DFT results

Formula & Symmetry & Case & Theory & Result \\
\hline
ordered KPbP$_{0.5}$Sb$_{0.5}$ & P3m1 & (11$\bar{2}$0) surface plane, 4.4 Å film & MACE-MPA-0 (machine-learned potential) & γ$_{surf}$ 0.29 J m⁻² \\
InAlGaAs$_{3}$ (indium aluminum gallium arsenide) & C222$_{1}$ & - & AM05 & formation energy from the elements -0.30 eV per atom \\